According to HSE06 on r2SCAN geometries, a Ga atom (bonded to 5 O; 3.69 Å from the defect) at an O vacancy (charge +2; the missing O was bonded to 2 In and 1 Ga; nearest metals In at 2.1 Å, In at 2.5 Å, Ga at 2.6 Å, Ga at 3.2 Å and Zn at 3.6 Å) in amorphous InGaZnO4 of low density (5.53 g/cm³) (remark: such values missed their lab check; a learned potential made the glass; includes a lasting rearrangement of the glass) has a quadrupole coupling C_Q of ⁷¹Ga of 11.4 MHz. At the r2SCAN with semicore states level, a Ga atom (bonded to 5 O at 1.81 to 2.04 Å) in amorphous Ga2O3 (non-defective cell, melt-quench realization 2) (remark: such values missed their lab check; a learned potential made the glass) shows a quadrupole coupling C_Q of ⁷¹Ga of -28.9 MHz.